Computed values

Task: estimate the r²SCAN result for VK2O2F3 (space group #62).
Answer: ⟨q_Bader⟩(K) 0.89 e, ⟨q_Bader⟩(V) 2.34 e, ⟨q_Bader⟩(O) -0.92 e and ⟨q_Bader⟩(F) -0.77 e

Q: What does r2SCAN+U give for Tl2U3SbO12 (space group C2/m)?
A: The ⟨q_Bader⟩(Tl) is 0.83 e, the ⟨q_Bader⟩(U) is 3.02 e, the ⟨q_Bader⟩(Sb) is 3.11 e and the ⟨q_Bader⟩(O) is -1.15 e.